Crystal, Symmetry, Method, Remark, Result
Cs2La2S3 (cesium lanthanum sulfide), R-3m, rev-vdW-DF2, -, highest magnetic moment on any atom 0.07 Bohr magnetons; magnetization 0.01 T; absolute spin polarisation at the Fermi level 10 %
Ra2BaSrRu2O9, P63/mmc, DFT (r2SCAN), -, highest magnetic moment on any atom 1.42 Bohr magnetons; magnetization 0.00 T; energy of the lowest non-ferromagnetic order relative to the ferromagnetic state -54 meV per magnetic atom
Y5W2O12 (yttrium tungsten oxide), C2/m, r2SCAN+U, the magnetic order is undecided, highest magnetic moment on any atom 0.18 Bohr magnetons; magnetization 0.05 T; energy of the lowest non-ferromagnetic order relative to the ferromagnetic state 0.0 meV per magnetic atom
CoNi2N (cobalt nickel nitride), Cmmm, DFT (r2SCAN), -, highest magnetic moment on any atom 2.13 Bohr magnetons; magnetization 0.00 T; absolute spin polarisation at the Fermi level 0.00 %; energy of the lowest non-ferromagnetic order relative to the ferromagnetic state -9 meV per magnetic atom
Ca4Fe14O25, R32, r2SCAN+U, -, highest magnetic moment on any atom 3.98 Bohr magnetons; magnetization 0.47 T; energy of the lowest non-ferromagnetic order relative to the ferromagnetic state -112 meV per magnetic atom
MgCrZr2N4 (magnesium chromium zirconium nitride), I4/mmm, DFT (r2SCAN), -, highest magnetic moment on any atom 2.59 Bohr magnetons; magnetization 0.39 T; absolute spin polarisation at the Fermi level 33 %; energy of the lowest non-ferromagnetic order relative to the ferromagnetic state 38.2 meV per magnetic atom
Cr2CN, P-6m2, DFT (r2SCAN), the magnetic order is undecided, highest magnetic moment on any atom 0.29 Bohr magnetons; magnetization 0.18 T; absolute spin polarisation at the Fermi level 43 %; energy of the lowest non-ferromagnetic order relative to the ferromagnetic state 2 meV per magnetic atom
NaMn2V2(PO4)3, C2/c, r2SCAN+U, -, highest magnetic moment on any atom 4.30 Bohr magnetons; magnetization 0.00 T; energy of the lowest non-ferromagnetic order relative to the ferromagnetic state -32 meV per magnetic atom